We ran r²SCAN on a (111)-oriented surface of Li-Pt-Al compound LiPt2Al (space group Fm-3m) and found that its surface energy is 1.51 J/m².
When the (102) surface of CsAg3MgTe3 (space group Pmm2) is calculated with r2SCAN+rVV10, the surface energy is 0.34 J/m².
When the (02-21) Pt3B12S8 surface (space group R-3m) is calculated with r²SCAN, the surface energy is 0.92 J/m².
We ran r²SCAN on a (111)-oriented surface of Y-Ni-Ir compound Y2NiIr (space group Fm-3m) (treated as non-magnetic) and found that its surface energy is 1.31 J/m².
When the (210) delta-tantalum nitride surface (space group Fm-3m) is calculated with r2SCAN+rVV10 (remark: perhaps lowered by a distortion), the surface energy is 1.89 J/m².
We ran r2SCAN+rVV10 on the (110) surface of LaGeTe (space group I4/mmm) (another cut) (remark: perhaps lowered by a distortion) and found that its surface energy is 0.34 J/m².
We ran GGA-PBE on a (11-20)-oriented surface of rubidium gold telluride RbAuTe (space group P63/mmc) and found that its surface energy is 0.18 J/m².
When the (11-23) GeNF surface (space group R-3m) is calculated with r2SCAN+D4, the surface energy is 0.13 J/m².